Computed values

HSE06 run on regular C-C bond with added H and OH near the interface of SiO2 on the polar faces of 4H-SiC (model 4), at a depth of 1.1 Å in 4H-SiC, measured from interface 1 between its Si face (0001) and SiO2 (remark: one site in one model; a lower structure may be missing; the passivant doesn't stay bonded at the defect; the defect moves or rebonds away from this site; its depth differs with its charge; this method missed its lab check) finished: 0/-1 trap level above the valence band edge of 4H-SiC = 2.26 eV, -1/-2 trap level above the valence band edge of 4H-SiC = 2.69 eV
TASK run on interstitial C defect in the near-interface region of an Al2O3/4H-SiC(0001) stack, 0.5 Å into the amorphous Al2O3 from interface 2, the C face, (000-1), of 4H-SiC against Al2O3, bonded to 1 C + 3 Si at charge +2, bonded to 2 Al + 1 C + 1 Si at charge -4 (remark: one site in one model; includes a wider rearrangement of the stack; involves a charge that breaks a bond of the interface's own; the defect moves or rebonds away from this site; not converged with the cell's size; the same calculation in HSE06 missed its lab check) finished: -3/-4 trap level above the valence band edge of 4H-SiC = 2.53 eV